First-principles data

Crystal  Symmetry  Method  ε′(633 nm)  Imaginary part of the dielectric function at 633 nm
NiCuZn  C2/c  r2SCAN meta-GGA  -7.4  17